1. TiNb3 (Fm-3m), neutral Nb vacancy (next to 4 Nb and 4 Ti), 32-atom cell, Ti-rich: PET-MAD-S 1.6 (machine-learned potential) defect formation enthalpy ΔH_f 2.3 eV
2. ZrIrPdAl (#216): r²SCAN+rVV10 (remark: doubtful: it includes the strain energy of another functional's geometry) ΔH_f -0.9 eV/atom